Simulation summary

Compound, Symmetry, Theory, Result
AgGe3Te4, Pm, Boltzmann equation in the hybrid HSE06, "ratio of coherences' conductivity κC to total lattice thermal conductivity at room temperature (Boltzmann equation, HSE06) 28.55 %; mean relative phonon linewidth at room temperature (HSE06) 5.4 %"
Ag2SiTe4Zn, I-4, Boltzmann equation in the hybrid HSE06, "ratio of coherences' conductivity κC to total lattice thermal conductivity at room temperature (Boltzmann equation, HSE06) 6.20 %; κ_lat anisotropy (most conductive over least conductive direction) at room temperature in HSE06 1.01; smallest eigenvalue of the HSE06 κl tensor at room temperature 1.39 W/m-K; mean relative phonon linewidth at room temperature (HSE06) 3.6 %; average lattice thermal conductivity at room temperature from the Boltzmann transport equation (HSE06) 1.40 W/m-K"
AlFGeSr, P4/nmm, Boltzmann equation in the hybrid HSE06, "ratio of coherences' conductivity κC to total lattice thermal conductivity at room temperature (Boltzmann equation, HSE06) 2.86 %; average phonon linewidth as a percentage of frequency at room temperature from a BTE calculation at the HSE06 level 1.80 %"
CaAl2O4, P21/m, Boltzmann equation in the hybrid HSE06, "ratio of coherences' conductivity κC to total lattice thermal conductivity at room temperature (Boltzmann equation, HSE06) 3.62 %; ratio of κL along the most conductive direction to that along the least conductive at room temperature (Boltzmann transport, HSE06) 1.81; LTC in the most thermally resistive direction at room temperature from the phonon Boltzmann equation at the HSE06 level 11.57 W/m-K; mean relative phonon linewidth at room temperature (HSE06) 1.1 %; average lattice thermal conductivity at room temperature from the Boltzmann transport equation (HSE06) 15.97 W/m-K"
ordered In0.25Al0.75As, P-43m, Boltzmann equation in the hybrid HSE06, "ratio of coherences' conductivity κC to total lattice thermal conductivity at room temperature (Boltzmann equation, HSE06) 0.62 %; ratio of κL along the most conductive direction to that along the least conductive at room temperature (Boltzmann transport, HSE06) 1.00; LTC in the most thermally resistive direction at room temperature from the phonon Boltzmann equation at the HSE06 level 31.37 W/m-K; average phonon linewidth as a percentage of frequency at room temperature from a BTE calculation at the HSE06 level 0.35 %; average lattice thermal conductivity at room temperature (HSE06) 31.4 W/m-K"
O6Sn2Ti, P42/mnm, Boltzmann equation in the hybrid HSE06, "ratio of coherences' conductivity κC to total lattice thermal conductivity at room temperature (Boltzmann equation, HSE06) 3.00 %; κ_lat anisotropy (most conductive over least conductive direction) at room temperature in HSE06 1.22; smallest eigenvalue of the HSE06 κl tensor at room temperature 17.16 W/m-K; mean relative phonon linewidth at room temperature (HSE06) 1.5 %; average lattice thermal conductivity at room temperature from the Boltzmann transport equation (HSE06) 18.42 W/m-K"
As4BeSi2Zn, I-42m, Boltzmann equation in the hybrid HSE06, "ratio of coherences' conductivity κC to total lattice thermal conductivity at room temperature (Boltzmann equation, HSE06) 0.00 %; ratio of κL along the most conductive direction to that along the least conductive at room temperature (Boltzmann transport, HSE06) 1.25; LTC in the most thermally resistive direction at room temperature from the phonon Boltzmann equation at the HSE06 level 36.56 W/m-K; average phonon linewidth as a percentage of frequency at room temperature from a BTE calculation at the HSE06 level 0.30 %; average lattice thermal conductivity at room temperature (HSE06) 42.55 W/m-K"
gasparite-(La) (AsLaO4), -, Boltzmann equation in the hybrid HSE06, "ratio of coherences' conductivity κC to total lattice thermal conductivity at room temperature (Boltzmann equation, HSE06) 15.31 %; ratio of κL along the most conductive direction to that along the least conductive at room temperature (Boltzmann transport, HSE06) 1.23; LTC in the most thermally resistive direction at room temperature from the phonon Boltzmann equation at the HSE06 level 2.25 W/m-K; average phonon linewidth as a percentage of frequency at room temperature from a BTE calculation at the HSE06 level 2.38 %; average lattice thermal conductivity at room temperature (HSE06) 2.46 W/m-K"
ilmenite NaO3Sb, -, Boltzmann equation in the hybrid HSE06, "ratio of coherences' conductivity κC to total lattice thermal conductivity at room temperature (Boltzmann equation, HSE06) 2.30 %; ratio of κL along the most conductive direction to that along the least conductive at room temperature (Boltzmann transport, HSE06) 3.93; LTC in the most thermally resistive direction at room temperature from the phonon Boltzmann equation at the HSE06 level 3.13 W/m-K; average phonon linewidth as a percentage of frequency at room temperature from a BTE calculation at the HSE06 level 1.48 %; average lattice thermal conductivity at room temperature (HSE06) 9.24 W/m-K"
AlBCaO4, Ccc2, Boltzmann equation in the hybrid HSE06, "ratio of coherences' conductivity κC to total lattice thermal conductivity at room temperature (Boltzmann equation, HSE06) 12.77 %; ratio of κL along the most conductive direction to that along the least conductive at room temperature (Boltzmann transport, HSE06) 1.54; LTC in the most thermally resistive direction at room temperature from the phonon Boltzmann equation at the HSE06 level 2.97 W/m-K; average phonon linewidth as a percentage of frequency at room temperature from a BTE calculation at the HSE06 level 2.11 %; average lattice thermal conductivity at room temperature (HSE06) 3.75 W/m-K"
Cd4S2SeTe, I-42m, Boltzmann equation in the hybrid HSE06, "ratio of coherences' conductivity κC to total lattice thermal conductivity at room temperature (Boltzmann equation, HSE06) 1.29 %; ratio of κL along the most conductive direction to that along the least conductive at room temperature (Boltzmann transport, HSE06) 1.11; LTC in the most thermally resistive direction at room temperature from the phonon Boltzmann equation at the HSE06 level 6.00 W/m-K; average phonon linewidth as a percentage of frequency at room temperature from a BTE calculation at the HSE06 level 1.89 %; average lattice thermal conductivity at room temperature (HSE06) 6.4 W/m-K"
GaSc2Te, Cmcm, Boltzmann equation in the hybrid HSE06, "ratio of coherences' conductivity κC to total lattice thermal conductivity at room temperature (Boltzmann equation, HSE06) 1.83 %; mean relative phonon linewidth at room temperature (HSE06) 1.0 %"